First-principles data

At the PBEsol level, MoAu2 (C2/c) (remark: without LO-TO splitting) shows a highest optical phonon frequency at Γ of 188 1/cm.
According to PBEsol+D3, lithium zinc nitride (LiZnN) (F-43m) (remark: without LO-TO splitting) has a highest optical phonon frequency at Γ of 507 1/cm.
According to PBEsol, HfAgCu4 (F-43m) (remark: without LO-TO splitting) has a highest optical phonon frequency at Γ of 343 1/cm.
According to PBEsol, K2Na2ZrSe4 (C2/m) (remark: without LO-TO splitting) has a highest optical phonon frequency at Γ of 244 1/cm.